Within harmonic transition-state theory on RPBE//rev-vdW-DF2, the H-transfer step from adsorbed CH3CHCHC to the W(110) surface, CH3CHCHC* → CH2CHCHC* + H* is found to have a log10 of the forward rate coefficient in s⁻¹ at 200 °C of 8.3, a log10 of the forward rate coefficient in s⁻¹ at 300 °C of 9.1, a log10 of the forward rate coefficient in s⁻¹ at 400 °C of 9.7 and a log10 of the site-normalized backward rate constant in s⁻¹ at unit coverages, 300 °C of 3.5. Within harmonic transition-state theory on rev-vdW-DF2, the O-transfer step from adsorbed CHCO to the Mo(110) surface, CHCO* → CHC* + O* (remark: this method missed its lab check on barriers) is found to have a log10 of the forward rate coefficient in s⁻¹ at 200 °C of 5.7, a log10 of the forward rate coefficient in s⁻¹ at 300 °C of 7.0, a log10 of the forward rate coefficient in s⁻¹ at 400 °C of 7.9 and a log10 of the site-normalized backward rate constant in s⁻¹ at unit coverages, 300 °C of -10.0.